First-principles data

A15 Ti3Ir (Pm-3n), +1% uniaxial strain along [001] by OFR2 => DOS near E_F (about ±0.2 eV) 1.335 states/eV per atom
NbZrSiGe (No. 47), biaxially strained by -1% in the (100) plane by optB88-vdW => DOS near E_F (about ±0.2 eV) 0.586 states/eV per atom, ⟨v_F⟩ 5.228 10⁵ m/s
NiCo₃Ca₂Si₄ (No. 21), lattice parameters set to Yb₂Co₃NiSi₄ values by PBEsol (remark: doubtful) => DOS near E_F (about ±0.2 eV) 0.519 states/eV per atom
MoV₂Te₆ (No. 12) by optB86b-vdW (remark: doubtful) => DOS near E_F (about ±0.2 eV) 0.426 states/eV per atom